According to r2SCAN, the a-SiO$_{2}$/a-HfO$_{2}$ heterostructure with a ternary oxide interlayer of 75 cation% Bi and 25 cation% Sn (remark: a learned potential made the glass) has a threshold shift of -0.549 V, an added thickness of 3.04 Å and an energy per cation from its crystalline oxide of -0.102 eV.
At the r2SCAN level, the (013) surface of MnFeGa (Pnma) shows a surface energy of 1.82 J/m².
According to r2SCAN+rVV10 with HSE06 band edges, the Pnma PbBr$_{2}$(001)/P4mm BaTiO$_{3}$(100) heterointerface, lattice match 2 has a valence offset (film less substrate) of 0.744 eV and a conduction offset (film less substrate) of 0.973 eV.
At the r2SCAN+rVV10 level, P63/mmc Cr2AlC(0001) on Fm-3m Cu(111) shows a work of separation of 4.17 J/m², a shortest distance across of 2.37 Å and a contact potential of -0.219 eV.
According to r2SCAN+rVV10 with HSE06 band edges, ZrSe2 on WSSe (remark: this method failed a lab check: barrier for holes) has a hole barrier from the lower sheet into the upper of 0.711 eV.
At the r2SCAN+rVV10 level, Fm$\bar{3}$m Pd(100) deposited on Fd$\bar{3}$m ZnAl$_{2}$S$_{4}$(100) shows a shortest distance across of 2.18 Å and an interface dipole of -0.505 eV.
According to r2SCAN+rVV10, the Mg$_{2}$SiO$_{4}$(100)–Ag(111) interface (remark: this method failed a lab check: a work of adhesion's change between two substrates) has a work of separation of 0.740 J/m², a work of adhesion (at most twice the metal's surface energy) of 0.737 J/m² and a contact angle of 114 degrees.
According to r2SCAN+rVV10 with HSE06 band edges, Pnma SrY$_{2}$O$_{4}$(101) with a Pm$\bar{3}$m PrCd(110) overlayer (remark: this method failed a lab check: a barrier's change between two metals on one substrate; 4f levels left out) has an electron barrier of 1.31 eV and a hole barrier of 3.99 eV.
At the r2SCAN+rVV10 level, Fm$\bar{3}$m Yb(111) deposited on P6$_{3}$/mmc Ti(0001) shows a work of separation of 2.39 J/m², a shortest distance across of 2.91 Å and a contact potential of -1.93 eV.
According to r2SCAN+rVV10 with HSE06 band edges, the Pnma SrCO$_{3}$(101)/Fm$\bar{3}$m ZrO$_{2}$(110) heterointerface has a valence offset (film less substrate) of -1.00 eV and a conduction offset (film less substrate) of 0.403 eV.
At the r2SCAN+rVV10 level, Fddd TiSi$_{2}$(111) deposited on I4/mmm Ca$_{4}$Bi$_{2}$O(001) (remark: this method failed a lab check: work of separation) shows a work of separation of 0.964 J/m².
According to r2SCAN+rVV10, P$\bar{6}$2m Yb$_{3}$Si$_{5}$(10$\bar{1}$0) deposited on P6$_{3}$/mmc Ru(10$\bar{1}$0) has a work of separation of 4.40 J/m², a shortest distance across of 2.37 Å and a contact potential of -0.646 eV.
According to r2SCAN+rVV10, Fd$\bar{3}$m MgAl$_{2}$O$_{4}$(111) deposited on Pmc2$_{1}$ ScAlN$_{2}$(100) [wurtzite (11-20)] has a work of separation of 2.79 J/m², a shortest distance across of 1.76 Å and an interface dipole of -1.60 eV.
According to HSE06 with spin–orbit coupling, the interface of AlAs$_{0.5625}$Sb$_{0.4375}$ with GaAs$_{0.9375}$Sb$_{0.0625}$ on AlAs$_{0.5625}$Sb$_{0.4375}$(001) has an electron barrier from the first layer into the second of -0.619 eV, a hole barrier from the first layer into the second of -0.339 eV, a calculated first layer's gap of 1.55 eV and a calculated second layer's gap of 0.595 eV.
According to r2SCAN+rVV10, Fdd2 Sr3As4(010) on Pm-3m SrTiO3(110) has a work of separation of 1.11 J/m², a shortest distance across of 2.28 Å and an interface dipole of -0.392 eV.
At the HSE06 with spin–orbit coupling level, the interface of In$_{0.4375}$Ga$_{0.5625}$As with In$_{0.5625}$Ga$_{0.4375}$As on In$_{0.375}$Al$_{0.625}$As(001) shows an electron barrier from the first layer into the second of -0.0430 eV, a hole barrier from the first layer into the second of -0.0505 eV, a calculated first layer's gap of 0.719 eV and a calculated second layer's gap of 0.625 eV.